HSE06 gives Zr8Co2NiPt (P422) a bulk modulus B of 118 GPa.
HISS predicts that Cu3Ga (Fm-3m) (remark: without LO-TO splitting) has an ω_max(Γ) of 211 cm⁻¹.
r²SCAN predicts that LiLa2CuO2Te2 (P-4m2) (remark: doubtful) has an electron effective mass m* of 0.58 m_e.
r²SCAN+D3(BJ) predicts that BaSr3O8 (Immm) has a calculated E_gap of 3.3 eV.